## Hf6MoWCo4 (space group I4/mmm)
PET-OMat-S (machine-learned potential) results
arithmetic mean of the Voigt and Reuss shear moduli: 57.71 GPa
E_Hill: 154.4 GPa
C11: 254.7 GPa
C12: 130.6 GPa
C13: 105.2 GPa
C33: 237.6 GPa

## NbWV₂Ge₂ (space group P4mm)
optB88-vdW results
DOS near E_F (about ±0.2 eV): 0.752 states/eV per atom

## MnZn₂CoSe₄ (space group P4̄2m), -0.75% [001] uniaxial strain
HSE06 results
remark: without LO-TO splitting
top zone-centre optical mode: 262 cm^-1

## VPd2 (space group Immm)
HSE12s results
calculated E_g: 0.00 eV

## BaPtGa3 (space group I4mm)
r2SCAN results
atomic volume: 21.8 Å³ per atom

## LaScSe₂ (space group R3m)
r2SCAN results
remark: doubtful
Drude plasma frequency for light polarized in the basal plane: 2.345 eV
free-carrier plasma energy in the c direction: 1.675 eV

## Sr₆CuN (space group C2/m)
PBEsol results
elastic Debye temperature θ_D: 179.2 K

## Ga₂AlBSb₄ (space group P4̄2m)
HSE06 results
electron effective mass: 0.19 mₑ

## L12 TiCo3 (space group Pm-3m)
EAM (force field) results
remark: without LO-TO splitting
top zone-centre optical mode: 328 cm^-1

## InGaB₂P₃Sb (space group Cm)
r2SCAN-L results
DOS near E_F (about ±0.2 eV): 0.104 states/eV per atom

## Al2AsSb (space group R3m)
PET-OMat-S (machine-learned potential) results
compression modulus: 56 GPa

## Sr₂CuAgP₂ (space group P6̄m2)
PET-OMat-S (machine-learned potential) results
compression modulus: 54 GPa

## In2Ga2AsP3 (space group R3m), at 0.5 GPa
LAK results
calculated direct band gap: 0.737 eV

## WNb (space group P42/mmc)
HSE06 results
DOS near E_F (about ±0.2 eV): 0.784 states/eV per atom

## Mo2WB6 (space group R-3m)
r2SCAN results
lowest zone-centre optic mode frequency (negative when imaginary): 118.4 cm^-1

## YRhS (space group F4̄3m)
PBEsol results
arithmetic mean of the Voigt and Reuss shear moduli: 27.39 GPa
E_Hill: 76.24 GPa
C11: 157.8 GPa
C12: 97.65 GPa
C44: 25.72 GPa
Poisson's ratio (Hill): 0.392

## AsSeCl (space group C2/m)
optB88-vdW results
lowest zone-centre optic mode frequency (negative when imaginary): 63.25 cm^-1

## EuAgSeF (space group P4/nmm)
PBEsol+SOC results
DOS near E_F (about ±0.2 eV): 1.330 states/eV per atom
highest spin magnetic moment among all atomic sites: 6.552 μ_B
largest single-atom μ_orb (magnitude): 0.257 μ_B

## SbSO (space group I4/mmm)
WC results
DOS near E_F (about ±0.4 eV): 0.124 states/eV per atom

## lead diselenide (space group Pa3̄), +2.4% isotropic strain within the (111) plane
PBEsol results
lowest zone-centre optic mode frequency (negative when imaginary): 10.19 cm^-1

## zinc telluride, sheared by +2.25% between the [001] and [110] axes
LDA results
strain energy: 1.509 meV per atom
σ_shear: 0.789 GPa

## PtCdAg2 (space group P4mm)
r2SCAN results
basal-plane ρ_e-ph at 300 K: 4.079 uOhm cm
e-ph resistivity at 300 K (I ∥ c): 3.640 uOhm cm
electron-phonon mass enhancement parameter λ: 0.173
300 K electron mean free path: 29.23 nm

## Sr₂ZnNAs (space group P2₁/m)
PBEsol results
hole effective mass (harmonic mean over directions): 0.192 mₑ
arithmetic mean of the Voigt and Reuss shear moduli: 34.56 GPa
E_Hill: 86.05 GPa
Poisson's ratio (Hill): 0.245
speed of sound (longitudinal, polycrystalline): 4.535 km/s

## CaInO₂Br (space group C2/m)
HSE06 results
E_form: -2.11 eV atom⁻¹